Calculated properties

Calculations on AlGaInSb$_3$ [Cc, no. 9] with PET-OMat-S (machine-learned potential) yield an atomic volume of 32.1 Å^3/atom. With PBEsol, we obtain for HfZr3O8 [Pmm2] (+1% biaxial strain in the (100) plane) a directional harmonic mean hole mass ⟨1/m$_h$*⟩⁻¹ of 1.196 mₑ, an E$_{strain}$ of 1.740 meV atom⁻¹ and a direction-averaged in-plane stress σ$_{ip}$ (positive for tension) of 2.827 GPa. Calculations on CoCu3 [Cmmm] (+1.5% biaxial strain in the (001) plane) with PBE yield a computed band-gap energy of 0.00 eV. With PBEsol, we obtain for AlInP$_2$ [P$\bar{4}$m2, no. 115] (uniaxially strained by -1% along [001]) an E$_{strain}$ of 0.506 meV atom⁻¹ and a tension-positive uniaxial stress of -0.645 GPa.